Y2CuO4 (Cmce)
functional: DFT (r2SCAN)
ΔHf: -3.0 eV per atom

ZrNi4B (P6/mmm)
functional: DFT (r2SCAN)
ΔHf: -0.4 eV per atom

Rb3Mn2Cl7 (I4/mmm)
functional: r²SCAN+rVV10
ΔHf: -2.0 eV per atom

LaPtAuSn (F-43m)
functional: DFT (PBE)
ΔHf: -0.7 eV per atom

Gd2Re2Ge2C (C2/m)
functional: DFT (r2SCAN)
ΔHf: -0.6 eV per atom

beta-HgCrO4
functional: r²SCAN+rVV10
ΔHf: -1.3 eV per atom

chalcopyrite GaAlP2
functional: DFT (PBE)
ΔHf: -0.5 eV per atom

LiAuF4 (C2/c)
functional: DFT (r2SCAN)
ΔHf: -1.9 eV per atom

Tl2HfI6 (P-3)
functional: r²SCAN+rVV10
ΔHf: -0.9 eV per atom

Ge(NH3)Br2 (P21/m)
functional: r²SCAN+D4
ΔHf: -0.5 eV per atom

Hf2GeN4 (Fd-3m)
functional: DFT (r2SCAN)
ΔHf: -1.2 eV per atom

NbGaSb (P4/nmm)
functional: DFT (r2SCAN)
ΔHf: -0.3 eV per atom